Computed values

r2SCAN+rVV10 run on Hf0.5Zr0.5O2:(Ca,W) in the polar Pca2₁ phase, on 3.12% and 3.12% of cation sites respectively, cell and ions relaxed to zero stress, single Hf15Zr15CaWO64 SQS cell finished: ⟨Z*⟩ of Ca = 2.58 e, ⟨Z*⟩ of Hf = 5.27 e, ⟨Z*⟩ of Zr = 5.33 e, ⟨Z*⟩ of W = 6.71 e, ⟨Z*⟩ of O = -2.63 e